[PBEsol on HSE06 geometries] ZB AsGa, Zn(Ga)–Ga(As) center, charge 0, spin 1/2, about Cs symmetry, nucleus: Ga with 3 Ga at 2.40 to 2.50 Å, part of the defect and with the most spin (remark: probably depends on the cell's size): net spin on the atom (in its Voronoi cell) = 0.167 electrons
[r2SCAN+rVV10] β-Si3N4(0001) with 6.0 F and 6.0 NH per nm², band of the Si-F stretch of F bonded to Si (mixed with the antisymmetric Si-N stretch of NH bonded to two Si; motion of the slab's own bonds; 9 modes per cell), 1.5 nm² per periodic cell (remark: such values missed their lab check in r2SCAN+rVV10): harmonic wavenumber (intensity-weighted mean) = 885 cm-1, harmonic wavenumber with D in place of H = 887 cm-1
[DD-PBE0 on HSE06 geometries] 4H-CSi, V(Si)–S(C) center, 4H polytype, charge 0, spin 1, on the hexagonal site of C and the hexagonal site of Si, about Cs symmetry, nucleus: Si with 4 C at 1.83 to 1.91 Å, 1.83 Å from the atom with the most spin, mean of 2 alike, the higher in isotropic coupling's size of 2 such (remark: the isotropic part lacks core polarization): isotropic ²⁹Si hyperfine coupling a = 12.2 MHz, axial ²⁹Si hyperfine coupling b (A∥ = a + 2b) = -0.49 MHz
[RPBE ΔSCF on r2SCAN+rVV10 geometries] clean Co(0001) surface, Br atom (bonded to 3 Co of the surface; one of 2 alike) of reacted Br2 (split into 2 × Br (on Co)), coverage = 1.19/nm2 (remark: not checked against measurements; other products may be lower): core-level Br 3d5/2 binding-energy shift (relative to Br bonded to Br in gaseous Br2, after adding the adsorbate-free surface's work function) = -3.49 eV
[r2SCAN+rVV10] WCl₅ on the fluorinated β-Ga₂O₃(010) surface carrying 2.9 terminal and 8.7 bridging F atoms per nm², non-dissociative adsorption, θ = 0.73 nm⁻² (remark: the surface is metastable, as it has a lower form; at best metastable, as a reacted form is lower in r2SCAN+rVV10; a bond of the surface opens): net Bader charge on the adsorbate = -0.11 e, vacuum level shift on adsorption = 0.28 eV, magnitude of the adsorbate's Hirshfeld spin moment = 1.00 μB
[r2SCAN meta-GGA] amorphous multicomponent oxide with In, Ga and Zn cations in a mole ratio of 3:2:1, O atom (bonded to 2 In and 1 Ga; 3.77 Å from the defect) at interstitial H (charge +1; as a hydroxyl; nearest metals Ga at 2.5 Å, In at 2.7 Å, Zn at 2.8 Å, Ga at 3.1 Å and In at 3.1 Å) (remark: not checked against measurements; a learned potential made the glass; includes a lasting rearrangement of the glass; without the cell's charged background, about 0.2 eV higher per unit of positive charge; with the core hole its sign may differ): initial-state O 1s binding-energy shift (relative to its element's mean in the defect-free film) = 0.56 eV, initial-state O 1s binding-energy shift (relative to the same atom without the defect) = 0.48 eV
[HSE06 on r2SCAN geometries] a-GaZnO (Ga:Zn = 1:5), O atom (bonded to 2 Ga and 1 Zn; to 2 Ga and 2 Zn without the defect; 2.58 Å from the defect) at an O vacancy (charge +2; the missing O was bonded to 1 Ga and 2 Zn; nearest metals Zn at 1.8 Å, Zn at 1.8 Å, Ga at 2.9 Å, Zn at 3.1 Å and Zn at 3.5 Å) (remark: such values missed their lab check; a learned potential made the glass; the sign means little, as η is near 1): quadrupole coupling C_Q of ¹⁷O = -4.47 MHz
[harmonic transition-state theory on optB88-vdW//rev-vdW-DF2] SiHOC(CH₃)(CHC(CH₃)(O))* → SiH* + acac* on Pt(111), acac: acetylacetonate (remark: the same calculation in rev-vdW-DF2 missed its lab check on barriers): log10 of the forward rate constant in s⁻¹ (200 °C) = 3.8, log10 of the forward rate constant in s⁻¹ (300 °C) = 5.6, log10 of the forward rate constant in s⁻¹ (400 °C) = 6.8, log10 of the backward rate constant in s⁻¹ (300 °C, per site at unit coverages) = 12.0
[r2SCAN on r2SCAN+rVV10 geometries] La₂Si₂O₇ in non-crystalline form, one He atom, most favorable site in one cell, center to nearest glass atom 2.43 Å before insertion, shortest contact after insertion 2.54 Å for He–O (remark: not checked against measurements; a learned potential made the glass): solution energy (from the free gas, negative if bound) = 0.17 eV
[LDA + Kubo-Greenwood on PBEsol geometries] Al₃Sc [Pm-3m, No. 221], Ar randomly substituted for Sc, mean over directions with stationary atoms, defect-to-lattice-site ratio 5.8:100, or 23% of the scandium positions (remark: over 15% unsure, as the sampled cells differ; many defects may have changed form on relaxing): residual resistivity = 73.2 μΩ cm, residual resistivity per defect concentration = 13 μΩ cm per % of sites
[r2SCAN meta-GGA] tetragonal rutile O₂Sn, C(O) defect, total spin moment of 1 μB in the +5 charge state and 0 μB in the +4 charge state, with a metastable structure in the +4 charge state (remark: it has rearranged away from the named sites; one charge is never the lowest (negative U); the same atoms are lower as another defect; an unsure charge correction; such values missed their lab check): relaxation energy (charge +5, from the geometry of charge +4) = 0.87 eV, Huang Rhys factor (charge +5, from the geometry of charge +4) = 43, effective phonon energy (charge +5, along the +5/+4 configuration coordinate) = 15 meV, effective phonon energy (charge +4, along the +5/+4 configuration coordinate) = 16 meV
[DD-PBE0] interstitial hydrogen in amorphous tin zinc oxide (Sn:Zn = 1:1), averaged across sites (remark: a learned potential made the glass; not checked against measurements; some of its traps are shallow in r2SCAN, and may ionise in a larger cell): transition level below conduction band (+1/-1) = -0.33 eV, transition level below conduction band (+1/-1, after any downhill hop at each charge) = -0.33 eV